With r²SCAN, we obtain for orthorhombic calcium scandate [#63] a formation energy of -3.68 eV per atom. Calculations on In2SbP [I-42d] with r²SCAN+rVV10 yield a bulk modulus of 57 GPa. Calculations on cubic MgAuIn [#216] with r²SCAN yield a volume of 22.4 Å³ per atom. With r²SCAN, we obtain for monoclinic Lu2Mo2C3 [#12] a volume of 14.0 Å³ per atom.